{"compound": "parallel bilayer of GaS with its upper layer shifted 5/12 of the cell's long diagonal from AbbA AbbA stacking", "system": "under a vertical pressure of 8 GPa, sites lettered from the bottom, anions in capitals, AbbA BccB is at 1/3", "method": "r²SCAN+rVV10", "remark": "not checked against measurements", "energy (enthalpy) relative to AbbA BccB stacking [meV per unit cell]": 37.13, "vertical distance between the nearest atomic planes of adjacent layers [Å]": 2.621, "dipole potential step (upper vacuum relative to lower vacuum) [mV]": -26.8}